Simulation summary

crystal; symmetry; case; theory; remark; result; lab value
L12 TaRh3; -; -; DFT (r2SCAN); -; "ρ 14.10 g/cm³; cohesive energy per atom 6.69 eV atom⁻¹; D(E_F) 0.466 per eV per atom"; -
Ta3Sb; Pm-3n; (110) surface; r2SCAN+rVV10; -; surface formation energy 2.39 J/m^2; -
triclinic Al7Ti8SbN16; No. 2; -; DFT (r2SCAN); -; bulk modulus B_0 263 GPa; -
barite-type BaMnO4; -; -; hybrid DFT (HSE06); the magnetic order is undecided; net magnetic moment μ 0.17 Bohr magnetons per atom; -
luzonite Cu3AsS4; -; -; r2SCAN+rVV10; -; "ρ 4.57 g/cm³; signed distance to the hull of all other phases (positive above) 24 meV per atom; cohesive energy per atom 3.76 eV atom⁻¹; D(E_F) 0.03 per eV per atom"; density = 4.4 g/cm³ (luzonite, specific gravity of mineral)
orthorhombic Hf2ZrN4; No. 63; (001) surface plane, another cut; DFT (r2SCAN); may be polar; surface formation energy 1.89 J/m^2; -
monoclinic Nd2O2(O2); No. 12; -; hybrid DFT (HSE06); 4f levels left out; calculated bandgap 5.16 eV; -
MgF2; Pa-3; (311) surface; r2SCAN+rVV10; -; surface formation energy 1.01 J/m^2; -
zincblende ZnO; -; -; HSE06+D3; -; heat of formation -1.53 eV atom⁻¹; ZnO (zincite, P63mc): formation enthalpy = -348.28 kJ/mol (298 K)
trigonal SrSi2; No. 164; -; r2SCAN+rVV10; -; bulk modulus B_0 62 GPa; SrSi2 (SrSi2 type, P4332): bulk modulus = 50.3 GPa
orthorhombic AgGa; No. 62; (010) surface plane; RPBE; -; surface formation energy 0.27 J/m^2; -
K2Zn3Se4; Ibam; -; r2SCAN+rVV10; -; average volume per atom 25.1 Å³ per atom; -
CaF2; Fm-3m; -; DFT (r2SCAN); -; "ρ 3.22 g/cm³; signed distance to the hull of all other phases (positive above) -1359 meV per atom; cohesive energy per atom 5.53 eV atom⁻¹"; density = 3.18 g/cm³ (CaF2 type), cohesive energy = 5.36 eV per atom (heats of formation)
tetragonal Zr5Se4; No. 87; -; DFT (r2SCAN); -; "ρ 6.41 g/cm³; signed distance to the hull of all other phases (positive above) 107 meV per atom; cohesive energy per atom 5.57 eV atom⁻¹; D(E_F) 0.64 per eV per atom"; -
tetragonal Nb2Te; No. 129; scheme: MBD-FI, parts: layers; HSE06+MBD-FI (on r2SCAN+D4's structures); -; HSE06 exfoliation energy per unit area with many-body dispersion (MBD-FI) 36.2 meV/Å²; -
orthorhombic ReNi2; No. 71; -; DFT (r2SCAN); -; average volume per atom 11.8 Å³ per atom; -